{"formula": "Ge(100)-(2×1):H with one H per dimer atom", "case": "reaction Ge-H* + AsH3 → Ge-AsH2* + H2, in-plane cell area 1.28 nm²", "xc": "rev-vdW-DF2//r2SCAN+rVV10", "remark": "not checked against measurements", "reaction energy (from the separated reactants to the adsorbed products) [eV]": -0.58, "reaction energy (from the separated reactants to the separated products) [eV]": -0.56, "desorption energy of the gaseous product [eV]": 0.02}
{"formula": "bare TiN(100) surface", "case": "reaction C2H5O* → C2H4O + H* at a full inhibitor layer of ethanol (bound by EtOH → C2H5O* + ½ H2; 6.7 per nm²), in-plane cell area 1.78 nm²", "xc": "r2SCAN+rVV10", "remark": "this method missed its lab check on layers' densities and losses; other bonds change too; the reference surface relaxed to a lower form", "reaction energy (to the adsorbed products) [eV]": 1.67, "reaction energy (to the separated products) [eV]": 2.98, "desorption energy of the gaseous product [eV]": 1.31}
{"formula": "OH-terminated wurtzite ZnO(0001) with a bridging hydroxyl density of 5.6 nm⁻²", "case": "reaction O-H* + MoCl5 → O-MoCl4* + HCl, in-plane cell area 1.08 nm²", "xc": "rev-vdW-DF2//r2SCAN+rVV10", "remark": "not checked against measurements; the polar slab has an unscreened field", "reaction energy (from the separated reactants to the adsorbed products) [eV]": -2.81, "reaction energy (from the separated reactants to the separated products) [eV]": -2.51, "desorption energy of the gaseous product [eV]": 0.29}
{"formula": "clean (110) surface of tungsten", "case": "reaction Hf(NO3)4 → HfN4O12* (with its ring open) at a full inhibitor layer of aniline (bound by aniline → C6H6N* + ½ H2; 2.7 per nm²), in-plane cell area 1.48 nm²", "xc": "r2SCAN+rVV10", "remark": "not checked against measurements; the inhibitors move aside, over an unknown barrier", "reaction energy (from the separated reactants to the adsorbed products) [eV]": -5.05}
{"formula": "amorphous Si3N4 with 4.3 NH2 and 4.3 NH per 100 Å² of surface", "case": "reaction Ru(tmm)(CO)3 → Ru(tmm)(CO)2* + CO (Ru(tmm)(CO)3 = tricarbonyl(trimethylenemethane)ruthenium) at a full inhibitor layer of 1,2-ethanedithiol (bound by ethanedithiol + NH2* → C2H5S2* + NH3; 3.4 per nm²), less one molecule per cell,, in-plane cell area 1.16 nm²", "xc": "HSE06-D3(BJ)//r2SCAN+rVV10", "remark": "not checked against measurements; its edge-sharing tetrahedra may be unusually reactive; one patch of a glass that a learned potential made; the reference layer relaxed to a lower form; the slab has a lower form", "reaction energy (from the separated reactants to the adsorbed products) [eV]": 0.50, "reaction energy (from the separated reactants to the separated products) [eV]": 0.71}
{"formula": "OH-covered m-HfO2(-111) (terminal hydroxyls: 2.3 nm⁻², bridging hydroxyls: 2.3 nm⁻²)", "case": "reaction O-H* + HfCp(NMe2)3 → O-Hf(C5H5)(NMe2)2* + HNMe2 (HfCp(NMe2)3 = (cyclopentadienyl)tris(dimethylamido)hafnium), in-plane cell area 1.31 nm²", "xc": "r2SCAN+rVV10", "remark": "not checked against measurements", "reaction energy (from the separated reactants to the adsorbed products) [eV]": -1.67, "reaction energy (from the separated reactants to the separated products) [eV]": -0.88, "desorption energy of the gaseous product [eV]": 0.79}
{"formula": "amorphous SiO2 surface bearing 4.1 OH groups per nm²", "case": "reaction O-[C3H9Si]* + Ni(dmap)2 → O-Ni(dmap)* + [C3H9Si]dmap (Ni(dmap)2 = bis(1-dimethylamino-2-propoxo)nickel) at a full inhibitor layer of (dimethylamino)trimethylsilane (bound by SiMe3(NMe2) + H* → SiC3H9* + C2H7N; 2.8 per nm²), less one molecule per cell,, in-plane cell area 1.45 nm²", "xc": "HSE06-D3(BJ)//r2SCAN+rVV10", "remark": "not checked against measurements; its electronic state is in doubt; one patch of a glass that a learned potential made; the slab has a lower form", "reaction energy (from the separated reactants to the adsorbed products) [eV]": 1.29}
{"formula": "bare Co(0001)", "case": "reaction RuCpEt(CO)2 → Ru(C5H5)(CO)2* + Et* (RuCpEt(CO)2 = dicarbonyl(cyclopentadienyl)(ethyl)ruthenium), 0.84 nm² cell", "xc": "rev-vdW-DF2//r2SCAN+rVV10", "remark": "not checked against measurements; a structure isn't fully relaxed", "reaction energy (from the separated reactants to the adsorbed products, with the surface annealed) [eV]": -2.71}
{"formula": "clean (0001) surface of ruthenium", "case": "reaction Ru(tmm)(CO)3 → Ru(tmm)(CO)2* + CO* (Ru(tmm)(CO)3 = tricarbonyl(trimethylenemethane)ruthenium) at a full inhibitor layer of benzoic acid (bound by PhCOOH → C7H5O2* + ½ H2; 1.9 per nm²), less one molecule per cell,, in-plane cell area 1.57 nm²", "xc": "r2SCAN+rVV10", "remark": "not checked against measurements", "reaction energy (from the separated reactants to the adsorbed products) [eV]": -4.11}
{"formula": "amorphous MoO3 with 4.1 OH per nm² (a model of molybdenum's native oxide)", "case": "reaction O-H* + Ru(tmm)(CO)3 → O-Ru(CO)3(tmm·H)* (Ru(tmm)(CO)3 = tricarbonyl(trimethylenemethane)ruthenium) at a full inhibitor layer of pyridine (bound by pyridine → C5H4N* + H*; 2.0 per nm²), less one molecule per cell,, 1.46 nm² cell", "xc": "rev-vdW-DF2//r2SCAN+rVV10", "remark": "not checked against measurements; one patch of a glass that a learned potential made", "reaction energy (from the separated reactants to the adsorbed products) [eV]": -0.79}
{"formula": "amorphous Al2O3 surface bearing 7.2 OH groups per nm²", "case": "reaction C4H7O2* + H2 → nPrCOOH + H* at a full inhibitor layer of butanoic acid (bound by nPrCOOH + OH* → C4H7O2* + H2O; 4.5 per nm²), in-plane cell area 1.11 nm²", "xc": "HSE06-D3(BJ)//r2SCAN+rVV10", "remark": "r2SCAN+rVV10 missed its lab check on layers' densities and losses; one patch of a glass that a learned potential made; the reference surface relaxed to a lower form; the slab has a lower form", "reaction energy (from the separated reactants to the adsorbed products) [eV]": 1.17, "reaction energy (from the separated reactants to the separated products) [eV]": 1.94, "desorption energy of the gaseous product [eV]": 0.78}
{"formula": "clean (111) surface of copper", "case": "reaction HfCl4 → HfCl3* + Cl* at a full inhibitor layer of 1-hexene (bound by BuCHCH2 → C6H11* + ½ H2; 2.7 per nm²), in-plane cell area 1.48 nm²", "xc": "optB88-vdW//r2SCAN+rVV10", "remark": "not checked against measurements; the inhibitors move aside, over an unknown barrier", "reaction energy (from the separated reactants to the adsorbed products) [eV]": -0.77}
{"formula": "amorphous InGaZnO4 surface bearing 6.9 OH groups per nm²", "case": "reaction O-H* + MoF6 → O-MoF5* + HF (with that O pulled off the surface in the product's settled form), in-plane cell area 1.16 nm²", "xc": "r2SCAN+rVV10", "remark": "not checked against measurements; one patch of a glass that a learned potential made; other bonds change too; the slab has a lower form", "reaction energy (from the separated reactants to the adsorbed products) [eV]": -1.56, "reaction energy (from the separated reactants to the separated products) [eV]": -0.54, "desorption energy of the gaseous product [eV]": 1.02}
{"formula": "bare Pt(111)", "case": "reaction C6H17N2Si* → CH2* + C5H15N2Si* at a full inhibitor layer of bis(dimethylamino)dimethylsilane (bound by SiMe2(NMe2)2 → SiC6H17N2* + ½ H2; 1.2 per nm²), 1.67 nm² cell", "xc": "r2SCAN+rVV10", "remark": "this method missed its lab check on layers' densities and losses; the products may lie far above their lowest places", "reaction energy (to the adsorbed products) [eV]": -0.03}
{"formula": "bare Rh(111)", "case": "reaction MoO2Cl2 → MoO2Cl* + Cl* at a full inhibitor layer of (dimethylamino)trimethylsilane (bound by SiMe3(NMe2) → SiC5H14N* + ½ H2; 2.0 per nm²), less one molecule per cell,, 0.99 nm² cell", "xc": "optB88-vdW//r2SCAN+rVV10", "remark": "not checked against measurements; its electronic state is in doubt; r2SCAN+rVV10's magnetism here may be an artefact", "reaction energy (from the separated reactants to the adsorbed products) [eV]": -2.61}
{"formula": "a-Si2N2O (NH2: 1.7 nm⁻², OH: 3.4 nm⁻², NH: 3.4 nm⁻²)", "case": "reaction O-H* + Ru(PhEt)(Et-chd) → O-Ru(Et-chd)(PhEt·H)* (Ru(PhEt)(Et-chd) = (1-ethyl-1,4-cyclohexadiene)(ethylbenzene)ruthenium), in-plane cell area 1.18 nm²", "xc": "r2SCAN+rVV10", "remark": "not checked against measurements; its edge-sharing tetrahedra may be unusually reactive; one patch of a glass that a learned potential made; the slab has a lower form", "reaction energy (from the separated reactants to the adsorbed products, with the surface annealed) [eV]": 0.04}
{"formula": "hydroxylated rutile SnO2(110), with 4.7 terminal OH and 4.7 bridging OH per nm²", "case": "reaction O-H* + MoO2Cl2 → O-MoO2Cl* + HCl, 1.29 nm² cell", "xc": "r2SCAN+rVV10", "remark": "not checked against measurements; sensitive to the slab's thickness", "reaction energy (from the separated reactants to the adsorbed products) [eV]": -0.61, "reaction energy (from the separated reactants to the separated products) [eV]": -0.32, "desorption energy of the gaseous product [eV]": 0.29}
{"formula": "clean (110) surface of molybdenum", "case": "reaction Mo(CO)6 → Mo(CO)5* + CO* at a full inhibitor layer of acetic acid (bound by AcOH → C2H3O* + O* + ½ H2; 3.9 per nm²), less one molecule per cell,, in-plane cell area 1.54 nm²", "xc": "r2SCAN+rVV10", "remark": "not checked against measurements", "reaction energy (from the separated reactants to the adsorbed products) [eV]": -1.88}
{"formula": "disordered RuO2 layer on Ru(0001), with 3.8 OH per nm² (a model of ruthenium's native oxide)", "case": "reaction HfCp2Cl2 → Hf(C5H5)Cl2* + C5H5* (with further changes of bonds; HfCp2Cl2 = dichlorobis(cyclopentadienyl)hafnium), 1.57 nm² cell", "xc": "rev-vdW-DF2//r2SCAN+rVV10", "remark": "not checked against measurements; its electronic state is in doubt; one patch of a glass that a learned potential made; other bonds change too", "reaction energy (from the separated reactants to the adsorbed products) [eV]": -1.41}